Calculated properties

We ran r2SCAN+rVV10 on a cluster of 3 Cu atoms on Si(111) with each top Si atom bonded to one CH$_3$ (most stable of the structures adsorbed flat) (remark: may include a change of the surface itself; an atom lies within the surface; the lowest form lies wholly beneath the top layer; the flat form may be barely stable, or a saddle; the flat form isn't level) and found that its minimum Cu-Cu interatomic distance in the cluster is 2.67 angstrom, its closest contact with a surface Si atom is 2.34 angstrom, its net atomic charge summed over the cluster, Bader method is -0.12 e, its Σm_Hirshfeld over the cluster atoms (spin only) is 0.0 Bohr magnetons and its binding energy of the cluster to the surface, relative to the free cluster in the same frozen geometry (positive if bound) is 4.26 eV.